Calculated properties

We ran scalar-relativistic r2SCAN on an isolated system of one neutral niobium atom and one neutral cadmium atom (lowest electronic state found, unrestricted calculation) and found that its net number of unpaired spins (0.3 Å apart) is 5, its net number of unpaired spins (0.35 Å apart) is 5, its net number of unpaired spins (0.4 Å apart) is 1, its net number of unpaired spins (0.45 Å apart) is 3, its net number of unpaired spins (0.5 Å apart) is 5 and its net number of unpaired spins (0.6 Å apart) is 3.

We ran scalar-relativistic r2SCAN on an isolated system of one neutral carbon atom and one neutral potassium atom (lowest electronic state found, unrestricted calculation) and found that its net number of unpaired spins (0.35 Å apart) is 1, its net number of unpaired spins (0.4 Å apart) is 1, its net number of unpaired spins (0.45 Å apart) is 1, its net number of unpaired spins (0.5 Å apart) is 1, its net number of unpaired spins (0.6 Å apart) is 1 and its net number of unpaired spins (0.7 Å apart) is 1.